DFT results

## pseudomorphic Al0.25Ga0.75N on GaN(0001), Al atom (bonded to 3 N at 1.86 Å; 2.1 Å from the defect's centre; 4.0 Å into the Al0.25Ga0.75N from the interface at the Ga face (0001) of GaN) at an N vacancy (charge +1; 6.1 Å into the Al0.25Ga0.75N from the interface at the Ga face (0001) of GaN) in a stack
PBEsol ΔSCF on HSE06 geometries results
remark: atoms' shifts narrowly missed their lab check; one small model of the interface; the alloy is an ordered stand-in; the frozen core made Al's shifts 12% off in test molecules
core-level Al 2p binding-energy shift (relative to the same atom without the defect): 0.79 eV
initial-state part of the Al 2p shift (relative to the same atom without the defect): 1.10 eV
final-state (screening) part of the Al 2p shift (relative to the same atom without the defect): -0.31 eV

## a-In–Ga–Zn–O with cation ratio In:Ga:Zn = 3:2:1, metal atom (of those within 4 Å) whose 1s level changes most at an O vacancy (charge +2)
HSE06 ΔSCF on r2SCAN geometries results
remark: not checked against measurements; a learned potential made the glass; some sites include a lasting rearrangement of the glass
scatter (1σ) of the core-level Ga 2p binding-energy shift (over 9 sites where that is Ga): 0.52 eV

## diamond cubic Si, complex of substitutional S and substitutional Pt, charge 0, spin 1, about C3v symmetry, nucleus: Si with 4 Si at 2.36 Å, 7.7 Å from the atom with the most spin, mean of 6 alike
DFT-HSE06 results
remark: the ground state is unsure; sensitive to the k-mesh; rough, as it's sensitive to the k-mesh; the isotropic part lacks core polarization
principal ²⁹Si hyperfine value (smallest in size): -2.94 MHz
principal ²⁹Si hyperfine value (middle in size): -3.02 MHz
principal ²⁹Si hyperfine value (largest in size): -5.39 MHz

## the reaction (EtCp)* → cyclo[C(CHCH3)CHCHCHCH]* + H* on Al-terminated NiAl(100)
harmonic transition-state theory on r2SCAN+rVV10//rev-vdW-DF2 results
remark: the same calculation in rev-vdW-DF2 missed its lab check on barriers
log10 of the forward rate constant in s⁻¹ (200 °C): 4.8
log10 of the forward rate constant in s⁻¹ (300 °C): 6.3
log10 of the forward rate constant in s⁻¹ (400 °C): 7.3
log10 of the backward rate constant in s⁻¹ (300 °C, per site at unit coverages): 2.0

## outward diffusion of Cl at the Sc-terminated ScSi(010) surface, axes c < a < b, 1.7 Cl atoms/nm², from its most stable site 2.15 to 4.3 Å deep to that on the surface
r2SCAN+rVV10 on rescaled rev-vdW-DF2 geometries results
remark: not checked against measurements; metastable, as a structure with a displaced host atom lies over 1 eV lower; the saddle leads to a state with a displaced host atom; not the effective barrier, as the route passes a lower minimum that would trap the atom
energy of the saddle point relative to the starting site (without zero-point energy): 1.67 eV

## As vacancy–H complex in the interface region of Al2O3 on the As-terminated (001) surface of In0.5Ga0.5As, at a depth of 1.1 Å in In0.5Ga0.5As, measured from interface 1 between its upper As-terminated (001) face and Al2O3
DFT-r2SCAN results
remark: one site in one model; not checked against measurements
passivation reaction energy (negative if exothermic) exchanging atoms with H2 molecules (Fermi level at mid-gap of In0.5Ga0.5As): -0.54 eV

## alpha-GaN, complex of Si at the Ga position and Be at the Ga position, charge 0, Cs symmetry, local vibrational mode: the 8th highest of 9, in a phonon gap
DFT-r2SCAN results
share of the mode's kinetic energy (on an N 1.76 Å from the defect's Si): 0.03
angle of the motion from the c axis (for the defect's Si): 89 degrees

## rhombohedral YOF, Fe at the Y position, under the most favourable growth conditions for the dopant, Δμ_Fe = -2.62 eV and Δμ_Y = -8.27 eV relative to the elemental phases
r2SCAN with HSE06 band edges results
remark: not checked against measurements
formation energy with Fermi level at valence band top (charge +3): -1.47 eV
formation energy with Fermi level at valence band top (charge +2): -1.04 eV
formation energy with Fermi level at valence band top (charge +1): -0.04 eV
formation energy with Fermi level at valence band top (charge 0): 1.12 eV
formation energy with Fermi level at valence band top (charge -1): 5.07 eV
formation energy with Fermi level at valence band top (charge -2): 10.69 eV

## NH3 on the Ru(10-15) surface at a p-cymene precoverage of 0.6 molecules nm⁻², 1.69 nm² cell, cymene: p-cymene
rev-vdW-DF2 results
remark: this method missed its lab check on clean surfaces; the search may have missed a lower arrangement of the layer; the clean surface's cell may differ in width
change in adsorption energy from the clean surface (positive if weaker): 0.14 eV

## amorphous Ga-Zn oxide (Ga:Zn = 2:1), Ga atom (bonded to 4 O; 3.69 Å from the defect) at an O vacancy holding one H (charge +1; as H on metal; the missing O was bonded to 2 Ga and 1 Zn; nearest metals Ga at 1.7 Å, Zn at 3.0 Å, Ga at 3.0 Å, Ga at 3.2 Å and Ga at 3.5 Å)
LAK on r2SCAN geometries results
remark: such values missed their lab check; a learned potential made the glass; includes a lasting rearrangement of the glass
quadrupole coupling C_Q of ⁷¹Ga: -15.0 MHz

## monoclinic ZrO2 in P21/c, Ti at the Zr position, total magnetic moment 2 μB for q = +2 and 1 μB for q = +1
DFT-HSE06 results
remark: the same atoms are lower as another defect
mass-weighted displacement ΔQ between the charge states (+2/+1): 2.59 amu^½ Å
largest displacement of an atom between the charge states (+2/+1): 0.24 Å

## single Cs atom on freestanding monolayer 1H-MoSe2 with one Mo and its six coordinating Se atoms removed, adsorbed state, 74-atom supercell of the sheet
r2SCAN+rVV10 results
highest filled level relative to the vacuum (on the atom's side): -4.92 eV
lowest empty level relative to the vacuum (on the atom's side): -4.67 eV

## c-BN, complex of interstitial H and Mg at the B position, charge -1, spin 1/2, about C3v symmetry, nucleus: N with 4 B at 1.54 to 1.57 Å, 3.17 Å from the atom with the most spin, mean of 3 alike
DD-PBE0 on HSE06 geometries results
remark: this charge is never the stable one
isotropic ¹⁴N hyperfine coupling a: 6.04 MHz
axial ¹⁴N hyperfine coupling b (A∥ = a + 2b): 0.53 MHz
quadrupole coupling eQVzz/h of ¹⁴N: -0.53 MHz
net spin on the atom (in its Voronoi cell): 0.009 electrons

## ZrSiO4 in I41/amd, N on O's site next to Y on Zr's site, charge 0, spin 1, about Cs symmetry, nucleus: O with 1 Si at 1.62 Å, 1 Zr at 2.20 Å and 1 Y at 2.27 Å, 2.7 Å from the atom with the most spin
DD-PBE0 on HSE06 geometries results
isotropic ¹⁷O hyperfine coupling a: -4.58 MHz
axial ¹⁷O hyperfine coupling b (A∥ = a + 2b): -1.54 MHz
quadrupole coupling eQVzz/h of ¹⁷O: -2.96 MHz
net spin on the atom (in its Voronoi cell): 0.018 electrons

## P21/c-phase Hf0.5Zr0.5O2 with 6.25% of the cation sites taken by La and 3.12% of the anion sites taken by H, cell and ions relaxed to zero stress, single Hf15Zr15La2O62H2 SQS cell
r2SCAN+rVV10 results
mean static permittivity (at fixed strain): 19.2
lowest principal static permittivity (at fixed strain): 15.9
middle principal static permittivity (at fixed strain): 20.1
highest principal static permittivity (at fixed strain): 21.5

## bare (-111) surface of monoclinic HfO2, I atom (bonded to Hf, and to 2 Hf of the surface) of intact adsorbed HfI4, adsorbate coverage of 0.76 per nm²
HSE06 ΔSCF on r2SCAN+rVV10 geometries results
remark: its lab check passed, but had no case like this
core-level I 3d5/2 binding energy (from the vacuum level of the adsorbate-free surface, calibrated to one measured line): 624.70 eV

## BAs in F-43m, Be_i at the As-terminated core of the 30° Shockley partial, Burgers vector 1/6⟨112⟩, line along ⟨110⟩, glide plane (111), core structure: glide set, with its core atoms paired along the line, one defect per 13.5 Å of line
DFT-r2SCAN results
distance from Be to its nearest atom (in the bulk, charge +2): 2.07 Å
Löwdin charge of Be (in the bulk, charge +2): 1.60 e

## reaction Ni(dmap)2* → Ni(dmap)* + dmap* on Ni/Si-terminated NiSi(111) precovered with 10.4 O per nm², 1.54 nm² cell, dmap: 1-dimethylamino-2-propoxide
RPBE//rev-vdW-DF2 results
remark: the surface itself rearranges; the layer rearranges into a lower form than its reference; an adsorbed state may be short-lived; the layer has a lower arrangement that the search missed; the barrier may be far too high, as the path may not begin at the reactant's lowest pose; counts from the reactant's rearranged layer; the top may be too high, as its layer is in a higher form than the reactant's; may include a further rebuilding of the surface; a lower path may have been missed
activation barrier from the adsorbed reactant: 1.99 eV

## amorphous In-Ga-O with In:Ga = 1:5, O atom (bonded to 1 In and 3 Ga; to 1 In and 2 Ga without the defect; 2.57 Å from the defect) at interstitial H (charge -1; as H on metal; nearest metals Ga at 1.5 Å, Ga at 2.3 Å, Ga at 2.9 Å, Ga at 3.3 Å and In at 3.4 Å)
LAK on r2SCAN geometries results
remark: such values missed their lab check; a learned potential made the glass; usually not the lowest form at this charge
quadrupole coupling C_Q of ¹⁷O: 4.27 MHz

## α-Al2O3, complex of a missing O atom and Y at the Al position, charge +1, spin 1/2, about C1 symmetry, nucleus: O with 4 Al at 1.87 to 1.96 Å, 3.29 Å from the atom with the most spin
r2SCAN on HSE06 geometries results
quadrupole coupling eQVzz/h of ¹⁷O: 2.14 MHz
net spin on the atom (in its Voronoi cell): 0.052 electrons

## surface step Si3H8* + F* → SiH3SiH2SiH2* + HF* on the Si-terminated Mo3Si(110) surface carrying 14.8 preadsorbed F per nm², slab cell with a surface area of 1.35 nm²
rev-vdW-DF2 results
remark: this method missed its lab check on clean surfaces' barriers; the surface itself rearranges; the layer rearranges into a lower form than its reference; it may split as it lands; the layer has a lower arrangement that the search missed; the barrier may be too high, as the path starts above the reactants' lowest state; the layer rearranges into a higher form than its reference, and a lower one may exist; may include a further rebuilding of the surface
activation barrier from the separately adsorbed reactants: 2.43 eV

## HfZrO4 in Pc, complex of W at the Hf position and Al at the Zr position, polar orthorhombic phase, Hf and Zr in alternate (001) planes, charge +2, spin 1/2, about C1 symmetry, nucleus: Hf with 7 O at 2.00 to 2.31 Å, 2.28 Å from the atom with the most spin
DD-PBE0 on HSE06 geometries results
remark: the isotropic part lacks core polarization
isotropic ¹⁷⁷Hf hyperfine coupling a: -10.6 MHz
axial ¹⁷⁷Hf hyperfine coupling b (A∥ = a + 2b): -0.34 MHz

## pristine AlN (10-10) facet, surface Al atom (bonded to 3 N, and to C of the adsorbate; 0.2 Å above the adsorbate-free surface's top heavy atom) beside reacted hexafluorobutadiene (split into 3 × F (on Al) and C4F3 (on Al and N)), adsorbate coverage of 1.08 per nm²
PBEsol ΔSCF on r2SCAN+rVV10 geometries results
remark: its lab check passed, but had no case like this; other products may be lower
core-level Al 2p3/2 binding-energy shift (relative to the substrate's own line): 0.38 eV

## amorphous Ga-Zn oxide (Ga:Zn = 1:2), O atom (bonded to 1 Ga and 2 Zn; 3.08 Å from the defect) at interstitial H (charge -1; as H on metal; nearest metals Ga at 1.6 Å, Zn at 2.9 Å, Zn at 3.1 Å, Ga at 3.2 Å and Zn at 3.4 Å)
DFT-r2SCAN results
remark: such values missed their lab check; a learned potential made the glass; usually not the lowest form at this charge; the sign means little, as η is near 1
quadrupole coupling C_Q of ¹⁷O: 4.69 MHz
field-gradient asymmetry η: 0.92

## amorphous In-Zn-O with In:Zn = 5:1, O atom (neighbours In at 2.10 Å (which has 5 O), In at 2.12 Å (5 O), In at 2.33 Å (6 O), Zn at 2.46 Å (5 O)), pristine, quenched model 2, 1 eV broadening, energies calibrated against the measured ZnO peak
r2SCAN with a full core hole results
remark: such values missed their lab check; a learned potential made the glass
onset of the O K-edge absorption (where the cross-section reaches 0.25 Mb): 531.36 eV
centroid of the O K-edge absorption (over 528 to 548 eV): 537.99 eV
peak energy of the O K-edge absorption (1st of 3 peaks): 533.4 eV
peak energy of the O K-edge absorption (2nd of 3 peaks): 536.7 eV
peak energy of the O K-edge absorption (3rd of 3 peaks): 544.3 eV

## amorphous SiO2 surface with 4.1 fluorine atoms per square nanometer, etch step (*O)SiF3 + H2O(g) → *OH + SiF3(OH)(g) (H2O breaking the last Si-O back bond; once the site has reacted with 2 HF), surface Si with pre-reaction bonds to F of 1.56, 1.57 and 1.57 Å and to O of 1.60 Å, of which the 1.60 Å one breaks, lateral cell area 1.45 nm²
r2SCAN+rVV10 results
remark: not checked against measurements; one patch of a glass that a learned potential made; one site of one small amorphous model; the surface is metastable, as it has a lower form
adsorption energy before reaction (negative if bound): -0.59 eV
reaction energy (from the separated reactants to the separated products): 0.31 eV
reaction energy (from the separated reactants to the adsorbed products, before desorption): -0.29 eV
desorption energy of the gaseous product: 0.60 eV

## reactant complex of the gas-phase ligand exchange Cu(dmap)2 + SiH2Cl2 → CuH(dmap) + SiHCl2OCH(CH2N(CH3)2)(CH3), doublet; dmap: 1-dimethylamino-2-propoxide
ωB97X-D3(BJ) results
entropy at 298 K and 1 bar relative to the separated reactants: -185.4 J/(mol K)
Cu-Cl distance (additional bond between the two reactants): 2.66 Å
Cu-Cl Mayer bond order (additional bond between the two reactants): 0.25
total Hirshfeld charge on the first reactant's atoms: 0.33 e
net spin population on the first reactant's atoms: 0.99

## a-Co35Ti65, quenched from the melt, started from a ferromagnetic spin configuration
DFT-PBEsol results
remark: a learned potential made the glass
mean size of an atom's magnetic moment: 0.00 μB
largest size of an atom's magnetic moment: 0.01 μB

## a-In–Ga–Zn–O with cation ratio In:Ga:Zn = 1:1:4, O atom (neighbours Zn at 1.95 Å (which has 4 O), Zn at 1.95 Å (4 O), Zn at 1.98 Å (3 O), Zn at 2.03 Å (4 O); 2.63 Å from the defect) at an O vacancy (charge +1; the missing O was bonded to 4 Zn; nearest metals Zn at 1.8 Å, Zn at 2.1 Å, Zn at 3.1 Å, Zn at 3.2 Å and In at 3.4 Å)
LAK on r2SCAN geometries results
remark: not checked against measurements; a learned potential made the glass; it may ionize in a larger cell; this form is never the stable one in HSE06
isotropic ¹⁷O hyperfine coupling: -78.3 MHz
principal ¹⁷O hyperfine value (smallest in size): -68.0 MHz
principal ¹⁷O hyperfine value (middle in size): -68.4 MHz
principal ¹⁷O hyperfine value (largest in size): -98.5 MHz

## wurtzite ZnO in P63mc, Cu on Zn's site next to N on O's site, charge +3, spin 1/2, about Cs symmetry, nucleus: O with 1 N at 1.25 Å, 1.25 Å from the atom with the most spin
DD-PBE0 on HSE06 geometries results
remark: may be spin-contaminated
isotropic ¹⁷O hyperfine coupling a: -41.8 MHz
axial ¹⁷O hyperfine coupling b (A∥ = a + 2b): 42.9 MHz
quadrupole coupling eQVzz/h of ¹⁷O: -7.44 MHz
net spin on the atom (in its Voronoi cell): 0.449 electrons

## the product complex of the gas-phase ligand exchange MoO2I2 + TiCl4 → MoO2ClI + TiCl3I, singlet
ωB97M-V//ωB97X-D3(BJ) results
remark: not checked against measurements
enthalpy at 298 K relative to the separated reactants: 11.7 kJ/mol

## Si dangling bond with two Si and one O back bonds near the Si(001)/SiO2 interface, 1.2 Å into the Si from interface 1, total charge +1, reaction: Si-H + H in a bond of the channel → bare Si + H2
r2SCAN + harmonic transition-state theory results
remark: one path at one site in one model; only H's modes are counted; no tunnelling; the same calculation in HSE06 missed its lab check
kinetic isotope effect on the reverse rate, hydrogen over deuterium (at 125 °C): 2.2
kinetic isotope effect on the reverse rate, hydrogen over deuterium (at 400 °C): 2.1